{"compound": "DyCuOSe", "space_group": "P4/nmm", "method": "r2SCAN meta-GGA", "field gradient Vzz (Cu) [×10²¹ V/m²]": -0.59, "field gradient's asymmetry (Cu)": 0.00, "quadrupole coupling size (Cu) [MHz]": 3.13, "highest NQR line (Cu) [MHz]": 1.56, "field gradient Vzz (O) [×10²¹ V/m²]": 0.88, "field gradient's asymmetry (O)": 0.00}
{"compound": "Zr3Ni8Ga intermetallic", "space_group": "R3m", "method": "r2SCAN meta-GGA", "field gradient Vzz (Ga) [×10²¹ V/m²]": -0.15, "field gradient's asymmetry (Ga)": 0.00, "quadrupole coupling size (Ga) [MHz]": 0.602, "highest NQR line (Ga) [MHz]": 0.301}
{"compound": "CdAmTiSbO7", "space_group": "Imma", "method": "r2SCAN meta-GGA", "field gradient Vzz (Sb) [×10²¹ V/m²]": 7.08, "field gradient's asymmetry (Sb)": 0.46, "quadrupole coupling size (Sb) [MHz]": 93.0, "highest NQR line (Sb) [MHz]": 26.8}
{"compound": "titanium phosphide (Ti3P)", "space_group": "I-4", "method": "r2SCAN meta-GGA", "field gradient Vzz (P) [×10²¹ V/m²]": 1.48, "field gradient's asymmetry (P)": 0.44}
{"compound": "PrInO3", "space_group": "Pnma", "method": "r2SCAN meta-GGA", "field gradient Vzz (In) [×10²¹ V/m²]": -2.33, "field gradient's asymmetry (In)": 0.92, "quadrupole coupling size (In) [MHz]": 43.5, "highest NQR line (In) [MHz]": 6.72}
{"compound": "Sr8Bi5I", "space_group": "I-4", "method": "r2SCAN+rVV10", "field gradient Vzz (I) [×10²¹ V/m²]": 0.92, "field gradient's asymmetry (I)": 0.00, "quadrupole coupling size (I) [MHz]": 15.3, "highest NQR line (I) [MHz]": 4.59}
{"compound": "francium lead sulfide (Fr2PbS2)", "space_group": "P2_1/c", "method": "r2SCAN+rVV10", "field gradient Vzz (Pb) [×10²¹ V/m²]": 23.4, "field gradient's asymmetry (Pb)": 0.79}
{"compound": "potassium gallium antimonide (KGaSb)", "space_group": "Pmmn", "method": "r2SCAN+rVV10", "field gradient Vzz (K) [×10²¹ V/m²]": -0.59, "field gradient's asymmetry (K)": 0.24, "quadrupole coupling size (K) [MHz]": 0.862, "highest NQR line (K) [MHz]": 0.435, "field gradient Vzz (Sb) [×10²¹ V/m²]": -15.3, "field gradient's asymmetry (Sb)": 0.14}
{"compound": "LiYAsH", "space_group": "P4/nmm", "method": "r2SCAN meta-GGA", "field gradient Vzz (As) [×10²¹ V/m²]": 4.17, "field gradient's asymmetry (As)": 0.00, "quadrupole coupling size (As) [MHz]": 31.4, "highest NQR line (As) [MHz]": 15.7, "field gradient Vzz (H) [×10²¹ V/m²]": -0.054, "field gradient's asymmetry (H)": 0.00}
{"compound": "Ti8RhCu3 intermetallic", "space_group": "P4/mmm", "method": "r2SCAN meta-GGA", "field gradient Vzz (Rh) [×10²¹ V/m²]": 2.39, "field gradient's asymmetry (Rh)": 0.00}
{"compound": "Ba8SrPt4 intermetallic", "space_group": "C2/m", "method": "r2SCAN meta-GGA", "field gradient Vzz (Sr) [×10²¹ V/m²]": -1.35, "field gradient's asymmetry (Sr)": 0.37, "quadrupole coupling size (Sr) [MHz]": 9.99, "highest NQR line (Sr) [MHz]": 1.65}
{"compound": "yttrium aluminum silicide (Y2AlSi3)", "space_group": "Fmmm", "method": "r2SCAN meta-GGA", "field gradient Vzz (Al) [×10²¹ V/m²]": -0.22, "field gradient's asymmetry (Al)": 0.86, "quadrupole coupling size (Al) [MHz]": 0.765, "highest NQR line (Al) [MHz]": 0.207}